According to HSE06, the indium arsenide In3As2 (R-3m, #166) (on the lattice of Sc3As2) has a DOS within ~0.2 eV of E_F of 0.306 states/eV per atom. According to r2SCAN, W2VC2N (Amm2, #38) (on the lattice of NbW2C2N) has a mean NN distance of 2.206 Å and a ⟨d⟩ from the V site to its 6 NNs of 2.204 Å. According to r2SCAN, the yttrium tantalum oxide Y5Ta2O12 (C2/m, #12) (remark: doubtful: a missing or small moment may come from starting with too little spin, or none) has a DOS within ~0.4 eV of E_F of 0.067 states/eV per atom. According to HISS, the magnesium cadmium mercury telluride MgCd2HgTe4 (P-42m, #111) (at 4 GPa) has a calculated electronic band gap of 2.04 eV. At the HSE06 level, the titanium silicide Ti2Si (Immm, #71) shows a DOS within ~0.2 eV of E_F of 0.441 states/eV per atom and a ⟨v_F⟩ of 3.775 10⁵ m/s. According to r2SCAN, Rb3RhH6 (Fm-3m) (-1.6% uniaxial strain along [110]) (remark: without LO-TO splitting) has a top zone-centre optical mode of 1942 cm-1. According to LDA+SOC, LaRuIn5 (P4/mmm) has a DOS within ~0.2 eV of E_F of 0.442 states/eV per atom. At the PET-OMat-S (machine-learned potential) level, the hafnium zinc nitride Hf2ZnN (P6_3/mmc, #194) (at 1.5 GPa) shows an atomic volume of 15.6 Å^3/atom. At the LDA level, TiIrRhSn intermetallic (I-4m2, #119) shows a calculated electronic band gap of 0.00 eV. According to MS-PBEl, the titanium vanadium ruthenium nitride TiV2RuN2 (Imm2, #44) has a DOS within ~0.2 eV of E_F of 0.573 states/eV per atom. According to PBEsol+DMFT, TiTa4 (R-3m) (-3.6% biaxial strain in the (0001) plane, other dimensions held) has a maximum dynamically screened moment of a d shell in the paramagnetic state of 0.238 μB, a maximum instantaneous local moment of a d shell of 1.616 μB and a QP mass enhancement of 1.064. According to PBEsol, Cr3Co4Zn intermetallic (R-3m, #166) has an atomic volume of 11.1 Å^3/atom.